Computed values

Crystal	System	Method	Remark	Result
a-Si3N4 with 4.3 NH2/nm² and 4.3 NH/nm²	reaction Ru(tmm)(CO)3 → Ru(tmm)(CO)2* + CO (Ru(tmm)(CO)3 = tricarbonyl(trimethylenemethane)ruthenium) at a full inhibitor layer of pinacolborane (bound by HBpin + H* → BC6H12O2* + H2; 1.7 per nm²), less one molecule per cell,, cell footprint 1.16 nm², gas pressure set to 10 Pa	transition-state theory on HSE06-D3(BJ)//r²SCAN+rVV10	not checked against measurements; its edge-sharing tetrahedra may be unusually reactive; one patch of a glass that a learned potential made; the slab has a lower form; with estimated vibrations	Arrhenius activation energy for product desorption into the gas phase at 250 °C 0.28 eV; log10[k_des(product) (s⁻¹)] at 250 °C 11.5
amorphous HfO2 film surface with an areal OH density of 6.7/nm²	(dimethylamino)dimethyl(octyl)silane adsorbed, supercell area of 2.39 nm²	transition-state theory on optB88-vdW//r²SCAN+rVV10	not checked against measurements; includes a rearrangement of the surface; one patch of a glass that a learned potential made	Ea(molecular desorption, 250 °C) in the Arrhenius rate law 1.99 eV; log10 of the rate constant for non-dissociative desorption in s⁻¹ at 150 °C -3.4; log10 of the rate constant for non-dissociative desorption in s⁻¹ at 250 °C 1.1; log10 of the rate constant for non-dissociative desorption in s⁻¹ at 350 °C 4.2; log10 of the rate constant for non-dissociative desorption in s⁻¹ at 450 °C 6.4
clean (100) surface of TiN	bis(ethylcyclopentadienyl)ruthenium adsorbed on a full inhibitor layer of octylphosphonic acid (bound by OctPO3H2 → PC8H18O3* + ½ H2; 5.0 per nm²), less one molecule per cell,, supercell area of 1.78 nm²	r²SCAN+rVV10	its electronic state is in doubt	shortest distance from the molecule's C to an inhibitor's H 2.54 Å; vertical position of the precursor's Ru atom relative to the topmost non-hydrogen atom of the unperturbed layer, positive above 2.3 Å; total Bader charge of the adsorbed molecule 0.02 e
amorphous SiO2 film surface with an areal OH density of 4.1/nm²	reaction O-H* + Ir(MeCp)(chd) → O-Ir(MeCp)(chd·H)* (Ir(MeCp)(chd) = (1,3-cyclohexadiene)(methylcyclopentadienyl)iridium) at a full inhibitor layer of (dimethylamino)trimethylsilane (bound by SiMe3(NMe2) + H* → SiC3H9* + C2H7N; 2.8 per nm²), less one molecule per cell,, supercell area of 1.45 nm²	HSE06-D3(BJ)//r²SCAN+rVV10	not checked against measurements; one patch of a glass that a learned potential made; the slab has a lower form	transition-state energy relative to the separated reactants 1.61 eV; activation barrier from the adsorbed state 2.40 eV; TS energy on the inhibited surface relative to that on the uninhibited surface, each at its best site 1.67 eV; reaction energy from the separated reactants to the adsorbed products 0.73 eV
amorphous TiO2 film surface with an areal OH density of 4.1/nm²	reaction Ru(cymene)(chd) → Ru(cymene)* + chd (Ru(cymene)(chd) = (1,3-cyclohexadiene)(p-cymene)ruthenium), cell footprint 1.46 nm², gas pressure set to 10 Pa	transition-state theory on HSE06-D3(BJ)//r²SCAN+rVV10	r2SCAN+rVV10 missed its lab check on sticking probabilities; a higher saddle may lie on the way; a lower path may exist; a spin crossing wasn't calculated; one patch of a glass that a learned potential made; the saddle covers only part of the step	Arrhenius activation energy of the surface reaction starting from the adsorbed state at 250 °C 1.51 eV; lg(k/s⁻¹) for the reaction starting from the adsorbed state, 250 °C -0.7; log kb (base 10, backward reaction, s⁻¹) at 250 °C 8.4; log10 of the reactive sticking probability at 250 °C -6.3
amorphous Al2O3 film surface with an areal OH density of 7.2/nm²	reaction O-H* + MoF6 → O-MoF5* + HF at a full inhibitor layer of butylphosphonic acid (bound by BuPO3H2 + OH* → PC4H10O3* + H2O; 5.4 per nm²), supercell area of 1.11 nm²	HSE06-D3(BJ)//r²SCAN+rVV10	not checked against measurements; from a constrained structure, not a true saddle; one patch of a glass that a learned potential made; the reference layer relaxed to a lower form; the slab has a lower form	TS energy on the inhibited surface relative to that on the uninhibited surface, each at its best site 5.66 eV
bare NiAl(110)	tricarbonyl(2,3-dimethylbutadiene)ruthenium adsorbed, 0.92 nm² cell	transition-state theory on optB88-vdW//r²SCAN+rVV10	not checked against measurements; the adsorbed molecule has a nearly broken bond	Ea(molecular desorption, 250 °C) in the Arrhenius rate law 1.12 eV; log10 of the rate constant for non-dissociative desorption in s⁻¹ at 150 °C 6.6; log10 of the rate constant for non-dissociative desorption in s⁻¹ at 250 °C 9.2; log10 of the rate constant for non-dissociative desorption in s⁻¹ at 350 °C 10.9; log10 of the rate constant for non-dissociative desorption in s⁻¹ at 450 °C 12.1
(0001)-oriented Ru with a (2×2) superstructure of hcp-bound O (one O per four surface Ru atoms)	reaction [C4H9S]* + MoO2Cl2 → Cl* + [C4H9S]MoO2Cl at a full inhibitor layer of butanethiol (bound by BuSH → C4H9S* + ½ H2; 5.7 per nm²), less one molecule per cell,, cell footprint 1.76 nm², gas pressure set to 10 Pa	transition-state theory on rev-vdW-DF2//r²SCAN+rVV10	not checked against measurements; the reference layer relaxed to a lower form; with estimated vibrations	Arrhenius activation energy for product desorption into the gas phase at 400 °C 1.18 eV; log10[k_des(product) (s⁻¹)] at 400 °C 10.0
bare Pt(111)	reaction Ru(tmm)(CO)3 → C7H5O3Ru* + H* (by C-H scission; Ru(tmm)(CO)3 = tricarbonyl(trimethylenemethane)ruthenium) at a full inhibitor layer of pyridine (bound by pyridine → C5H4N* + ½ H2; 4.2 per nm²), less one molecule per cell,, 1.67 nm² cell	optB88-vdW//r²SCAN+rVV10	not checked against measurements; the inhibitors move aside, over an unknown barrier; the top may be a constrained point on the way into the layer	transition-state energy relative to the separated reactants 0.53 eV; TS energy on the inhibited surface relative to that on the uninhibited surface, each at its best site 2.74 eV
AlN(0001), with NH2 on three in four of the top Al atoms and NH3 on the rest, carrying the product of N-H* + MoO2Br2 → N-MoO2Br* + HBr	reaction MoO2Br* + H2 → MoHOBr(OH)*, 1.00 nm² cell	HSE06-D3(BJ)//r²SCAN+rVV10	not checked against measurements; the adsorbed and transition states count from slightly different forms of the surface; the polar slab has an unscreened field; the precursor's own reaction is doubtful; the reference surface relaxed to a lower form	activation barrier from the adsorbed state 1.52 eV
Cu2O(100) with 5.6 μ-OH/nm² (a copper native-oxide model) bearing the O-MoO2Br* product of O-H* + MoO2Br2 → O-MoO2Br* + HBr	H2 adsorbed, cell footprint 1.43 nm², gas pressure set to 10 Pa	transition-state theory on r²SCAN+rVV10	not checked against measurements	log10 θ_mol,eq (fractional, non-reactive) at 250 °C -7.0
clean (111) surface of copper	reaction Ru(EtCp)2 → C14H17Ru* + H* (by C-H scission; Ru(EtCp)2 = bis(ethylcyclopentadienyl)ruthenium) at a full inhibitor layer of butylsilane (bound by SiH3(nBu) → SiC4H11* + ½ H2; 6.1 per nm²), less one molecule per cell,, supercell area of 1.48 nm²	r²SCAN+rVV10	not checked against measurements; a product has no bond to the surface, and might desorb	reaction energy from the separated reactants to the adsorbed products 1.08 eV
wurtzite-type CoO(0001) surface with a bridging OH coverage of 5.7 nm⁻² (model of the native oxide of Co)	reaction MoO2Cl2 → MoO2Cl* + Cl* at a full inhibitor layer of aniline (bound by aniline + OH* → C6H6N* + H2O; 3.6 per nm²), supercell area of 1.40 nm²	r²SCAN+rVV10	not checked against measurements	reaction energy from the separated reactants to the adsorbed products -1.87 eV
clean (110) surface of tungsten	tetrakis(dimethylamido)hafnium adsorbed on a full inhibitor layer of tris(dimethylamino)(methyl)silane (bound by SiMe(NMe2)3 → SiC5H15N2* + C2H6N*; 1.3 per nm²), cell footprint 1.48 nm², gas pressure set to 10 Pa	transition-state theory on optB88-vdW//r²SCAN+rVV10	not checked against measurements; the inhibitors move aside, over an unknown barrier; with estimated vibrations	log10 θ_mol,eq (fractional, non-reactive) at 250 °C -5.7
Si(100)-2×1 fully covered by H–Si–Si–OH dimers with the same orientation along the row	reaction Si-H* + Ru(tmm)(CO)3 → Si-Ru(CO)3(tmm·H)* (Ru(tmm)(CO)3 = tricarbonyl(trimethylenemethane)ruthenium) at a full inhibitor layer of (dimethylamino)trimethylsilane (bound by SiMe3(NMe2) + H* → SiC3H9* + C2H7N; 3.4 per nm²), less one molecule per cell,, supercell area of 1.18 nm²	rev-vdW-DF2//r²SCAN+rVV10	not checked against measurements; its electronic state is in doubt	transition-state energy relative to the separated reactants 2.27 eV; activation barrier from the adsorbed state 2.97 eV; TS energy on the inhibited surface relative to that on the uninhibited surface, each at its best site 1.16 eV
dimerized (100) face of Si0.5Ge0.5 (2×1 reconstruction, every dimer atom singly H-terminated)	reaction Ge-H* + MoF6 → Ge-F* + MoHF5, supercell area of 1.22 nm²	HSE06-D3(BJ)//r²SCAN+rVV10	not checked against measurements; one random arrangement of the alloy	reaction energy from the separated reactants to the adsorbed products 0.01 eV; reaction energy from the separated reactants to the separated products 0.74 eV; desorption energy of the gaseous by-product 0.73 eV